| crystal | symmetry | case | theory | remark | result |
|---|---|---|---|---|---|
| single S_Si substitution 5.4 Å below the Si-terminated (021) surface of C49-TiSi2 | - | a<c<b cell choice | rev-vdW-DF2 | this method missed its lab check on pure metals; the real surface would probably be partly covered by its own adatoms | reaction energy for substituting S for Si, consuming H2S(g) and releasing H2(g) and Si(s) 0.17 eV |
| Ag | Fm-3m | dissolved Ti | DFT (r2SCAN) | this method missed its lab check on differences between solutes | equilibrium activation energy for diffusion by the vacancy mechanism, relative to its most stable site 1.55 eV |
| first TS on the Sn–O cleavage pathway for F⁻ attack on the SnO2 model cluster Sn(OH)3-OSn(OH)3 in aqueous solution | - | 6 further explicit waters, etchant at 1 mol/L, a path on which the metal first binds the new group; at this point: Sn-F forms | B3LYP-D4/C-PCM | - | Sn–O distance to the leaving group 2.141 Å; magnitude of the imaginary vibrational frequency 52 cm^-1; bond-forming Sn–F distance 3.145 Å; angle between the incoming and leaving groups at the reaction center 90 ° |
| isolated Cr adatom on a 1T-ZrS2 monolayer | - | - | rev-vdW-DF2 | the same calculation in r2SCAN+rVV10 missed its lab check on metal adatoms; a closer site of lower spin may have been missed | adatom binding energy relative to the free atom (negative = bound) -3.064 eV |
| HfZrO4 | Pc | Y on Zr's site next to interstitial H, polar orthorhombic phase, Hf and Zr in alternate (001) planes, charge -1, spin 1/2, about C1 symmetry, nucleus: Zr with 7 O at 2.04 to 2.31 Å, 3.55 Å from the atom with the most spin | DD-PBE0 on HSE06 geometries | hardly checked against measurements for such a metal; this charge is never the stable one; the orbital term is left out, and may be large; the isotropic part lacks core polarization | Zr-91 spin-dipolar hyperfine constant A_dip (A∥ = A_iso + 2A_dip) -0.73 MHz |
| monoclinic HfO2 (-111) surface after fluorination (18.3 × 10¹⁴ F atoms/cm²) | - | surface Hf atom (bonded to 4 F and 4 O; 2.3 Å below the adsorbate-free surface's top heavy atom) beside intact adsorbed BF3, areal coverage of 0.76 per square nanometer | PBEsol ΔSCF on r2SCAN+rVV10 geometries | its lab check passed, but had no case like this; the surface is metastable, as it has a lower form; its calibration, in a metal, may not carry over; a bond of the surface opens; less sure for a transition metal in a compound | binding energy Eb of the hafnium 4f7/2 level with respect to the vacuum level of the surface without adsorbates (calibrated to one measured line) 24.55 eV |
| In-Ga-O in the amorphous phase (In:Ga at. ratio 1:2) | - | O atom (bonded to 2 In and 1 Ga; 3.10 Å from the defect) (the lower in coupling of 2 such) at an O vacancy holding one H (charge -1; as H on metal; the missing O was bonded to 1 In and 2 Ga; nearest metals Ga at 1.8 Å, In at 2.1 Å, Ga at 2.4 Å, In at 3.0 Å and Ga at 3.6 Å) | DFT (r2SCAN) | such values missed their lab check; a learned potential made the glass; it may ionize in a larger cell; metals trap two of the electrons, and in HSE06 such forms are almost never as stable as charge +1 | ¹⁷O NMR quadrupolar coupling parameter C_Q 5.13 MHz; asymmetry parameter of the nuclear quadrupole interaction 0.30 |
| rutile GeO2 | P42/mnm | Cu migration by the interstitial mechanism, path: the lowest for long-range travel along one line, charge +1 | DFT (PBEsol) | a rival form or path lies close; not checked against measurements | migration volume (positive if pressure raises the barrier) 1.2 Å³; strain derivative of the migration barrier for biaxial strain in the (001) plane (tensile positive) -40 meV/%; lower limit over orientations of the slope of hopping barrier versus tensile strain, uniaxial loading along [100] -43 meV/%; maximum strain derivative of the migration barrier over orientations, uniaxial stress along [100] (tensile strain positive) 23 meV/% |
| alpha-Al2O3 | #167 | complex of a C-on-Al substitution and an Al vacancy, lowest formation energy configuration for each q | hybrid DFT (HSE06) | not checked against measurements | relaxation volume for q = -2, EF at the VBM 6.5 Å³; relaxation volume of the defect with charge -2, electron chemical potential at the CBM -10.0 Å³; slope of defect formation energy vs. (001) biaxial tensile strain, charge state -2, Fermi level at VBM -178 meV/%; strain derivative of the defect formation energy under uniaxial tension along [100], charge state -2, Fermi level at the VBM -63 meV/% |
| Ga-Zn-O in the amorphous phase (Ga:Zn at. ratio 1:5) | - | Zn atom (bonded to 4 O; 3.39 Å from the defect) at an O vacancy (charge +2; the missing O was bonded to 2 Ga and 1 Zn; nearest metals Ga at 2.1 Å, Zn at 2.6 Å, Zn at 3.0 Å, Ga at 3.3 Å and Zn at 3.4 Å) | DFT (r2SCAN) | such values missed their lab check; a learned potential made the glass; the sign means little, as η is near 1 | ⁶⁷Zn quadrupole coupling C_Q (eQV_zz/h) -17.5 MHz; asymmetry parameter of the nuclear quadrupole interaction 0.95 |
| 3R-MoS2 | R3m | Ce on Mo's site | r2SCAN+rVV10 with HSE06 band edges | not checked against measurements | lowest thermodynamically stable charge state -2 e |
| surface reaction BH3* + Cl* ⟶ BH2* + HCl* on the W(110) slab | - | - | harmonic transition-state theory on r2SCAN+rVV10//rev-vdW-DF2 | the same calculation in rev-vdW-DF2 missed its lab check on barriers | log10 of the forward reaction rate per site in s⁻¹ at unit coverages and 200 °C -10.5; log10 of the forward reaction rate per site in s⁻¹ at unit coverages and 300 °C -5.9; log10 of the forward reaction rate per site in s⁻¹ at unit coverages and 400 °C -2.8; log10 of the reverse reaction rate per site in s⁻¹ at unit coverages and 300 °C 11.0 |
| Ga-Zn-O in the amorphous phase (Ga:Zn at. ratio 1:1) | - | Zn atom (bonded to 4 O; 3.30 Å from the defect) at an O vacancy (charge +2; the missing O was bonded to 2 Ga and 1 Zn; nearest metals Zn at 2.0 Å, Ga at 2.2 Å, Ga at 2.9 Å, Zn at 3.3 Å and Ga at 3.5 Å) | HSE06 on r2SCAN geometries | such values missed their lab check; a learned potential made the glass | ⁶⁷Zn quadrupole coupling C_Q (eQV_zz/h) 25.5 MHz |
| (0001) surface of α-quartz SiO2, originally bare and siloxane-terminated, then dosed with 3.5 HCl per nm² | - | recoil ejection of H from the surface, primary knock-on atom H in the topmost position, 1 H–O bond to the slab, directed along the normal toward vacuum, 1.44 nm² cell, 0 K | r2SCAN+rVV10 on r2SCAN geometries | not checked against measurements | ΔE for removal of neutral H to infinity (all atoms frozen) 5.47 eV |
| a single Sn adatom at a close-packed step of V(110) | - | - | DFT (PBEsol) | - | dNN(V) at the step foot 2.70 Å; Bader net atomic charge at the bottom of the step -0.53 e; Hirshfeld spin moment, absolute value, at the step's foot 0.00 μB |
| TiN(001)/monoclinic ZrO2(010)/TiN(001) capacitor with excess oxygen (5.5 atoms/nm²) | - | Ti atom (bonded to 2 O at 1.92 to 2.06 Å, 4 N at 2.01 to 2.64 Å and 1 C at 2.08 Å; bonded to the added C; 0.4 Å outside the electrode's outer plane) at C on N's site (in the electrode's outer plane) in a stack | PBEsol ΔSCF on r2SCAN geometries | atoms' shifts narrowly missed their lab check; one small model of the interface | XPS binding-energy shift of Ti 2p from the same atom's defect-free value -0.22 eV; contribution of initial-state effects to the titanium 2p XPS shift compared with the same atom without the defect -0.35 eV; Ti 2p chemical shift due to final-state effects, relative to the same atom in the defect-free system 0.13 eV |